r2SCAN predicts that a neutral Ge interstitial in CoNiGe4 in Fmmm (24-atom cell) (remark: doubtful: the result may have an error that comes from the set-up or the analysis) has a largest host-atom relaxation distance of 2.207 Å.
r²SCAN+SOC gives Ni incorporated on the Pt sublattice (11-fold site) in beta-Pt<sub>2</sub>Si (8.33% Ni) an electronic density of states near the Fermi level (within about 0.4 eV) of 0.208 states/eV per atom.
TM predicts that Mo incorporated on the Zr sublattice (14-fold site) in zirconium silicide Zr<sub>5</sub>Si<sub>3</sub> in Fmmm, #69 (1 in 20) (remark: doubtful: it includes the strain energy of another functional's geometry) has a substitution energy E<sub>sub</sub> of 0.15 eV.
r2SCAN gives an intermetallic Pd<sub>4</sub>Ag(10-11) slab in R-3m, #166 (7.1 Å film) a ⟨d<sub>NN</sub>⟩ of 2.706 Å, an extent of the slab's atomic coordinates along the surface normal of 6.389 Å and a minimum interatomic distance of 2.673 Å.
rev-vdW-DF2 gives YHBrI in R3m, #160 a CBM effective mass of 0.96 m_0.
PBEsol gives the (010) surface of Bi3SbTe6 in P21/m (8.6 Å film) a conduction band minimum below the vacuum level of 4.08 eV.
PBEsol predicts that the (100) facet of strontium rhodium germanide SrRhGe<sub>3</sub> in I4mm, #107 (8.8 Å film) has a calculated E<sub>g</sub> of 0.00 eV.
r²SCAN+D3(BJ)-ATM predicts that Ge incorporated on the Ga sublattice in a sheet of GaSF (1 in 12) (remark: doubtful: it includes the strain energy of another functional's geometry) has a substitution energy E<sub>sub</sub> of 2.16 eV.
SevenNet-0 (machine-learned potential) gives the cesium silver chromium telluride Cs<sub>2</sub>Ag<sub>2</sub>CrTe<sub>4</sub> in C2/m, #12 an E<sub>form</sub> of -0.55 eV atom⁻¹.
PBEsol+DMFT gives the vanadium iron nitride V<sub>3</sub>FeN in Cmcm, #63 a max. long-lived d moment (PM state) of 0.311 μB, a maximum short-time (τ = 0) d-shell moment of 1.828 μB and a quasiparticle mass enhancement 1/Z of 1.364.
HSE06 gives Mg incorporated on the Ge sublattice (4-fold site) in monoclinic CaGe<sub>2</sub>O<sub>5</sub> (12.5% Mg) (remark: doubtful) a calculated largest energy gap near the Fermi level of 2.317 eV.
r²SCAN+SOC gives intermetallic CaYCu<sub>2</sub>Ga<sub>4</sub> in Amm2, #38 an electronic density of states near the Fermi level (within about 0.2 eV) of 0.266 states/eV per atom.
r2SCAN gives Ag incorporated on the Mg sublattice (site 3 of 3) in ordered Mg<sub>0.625</sub>Zn<sub>0.375</sub>O in P2/m, #10 (1 in 10) a cell length a of 5.250 Å, a unit-cell parameter b of 3.002 Å, a c-axis length of 9.963 Å, a mean dopant–neighbour distance over the 6 closest atoms of 2.247 Å and a relative change in volume per atom of 2.465 %.
TM gives a neutral La vacancy (13-fold site) in La3ZnO in Imma (30-atom cell) (remark: doubtful: a label or description may not fit the structure that was computed) an electronic density of states near the Fermi level (within about 0.4 eV) of 0.804 states/eV per atom.
rVV10 predicts that the niobium vanadium sulfide Nb<sub>2</sub>VS<sub>6</sub> in Cm, #8 has a volume of 19.5 Å³ per atom.
WC gives Nb incorporated on the Ta sublattice (site 4 of 4) in tantalum chromium carbide Ta<sub>4</sub>Cr<sub>2</sub>C<sub>3</sub> in P3m1, #156 (1 in 16) (remark: doubtful: it includes the strain energy of another functional's geometry) a substitution energy E<sub>sub</sub> of 0.19 eV.
MS-PBEl gives the (010) surface of Sr2ZnNAs in P21/m (6.0 Å film) a VBM depth below vacuum of 3.46 eV.
HSE06 predicts that Ta incorporated on the Zr sublattice (7-fold site) in zirconium germanide Zr<sub>5</sub>Ge<sub>4</sub> in P6<sub>3</sub>/mcm, #193 (1 in 20) has an electronic density of states near the Fermi level (within about 0.4 eV) of 0.359 states/eV per atom.
PBEsol predicts that TiIrCoAl in P4mm has an electronic density of states near the Fermi level (within about 0.4 eV) of 0.774 states/eV per atom.
HSE06 predicts that Au incorporated on the Zn sublattice in ordered Mg<sub>0.25</sub>Hg<sub>0.5</sub>Zn<sub>0.25</sub>S in R3m, #160 (1 in 4) (remark: doubtful) has a total magnetization of the cell of 1 μB.
PBEsol predicts that In substituting for Mg in Mg4YPt2 in P42/mnm (1 in 32) has an electronic density of states near the Fermi level (within about 0.4 eV) of 0.521 states/eV per atom.
MACE-MPA-0 (machine-learned potential) predicts that a neutral O interstitial defect in ordered Hf<sub>0.875</sub>Ti<sub>0.125</sub>C in P4/mmm, #123 (32-atom cell, from the pure elements) has a ΔE<sub>f</sub> of 0.14 eV.
r²SCAN+D3(BJ)-ATM gives a Ti<sub>2</sub>GeO<sub>6</sub>(001) slab in P4<sub>2</sub>/mnm, #136 (8.8 Å film) a conduction band minimum below the vacuum level of 4.70 eV.
HISS+SOC gives the (100) facet of lithium barium gallium phosphide LiBaGaP<sub>2</sub> in C2/m, #12 (10.8 Å film) (remark: doubtful: it includes the strain energy of another functional's geometry) a surface energy of 0.95 J m⁻².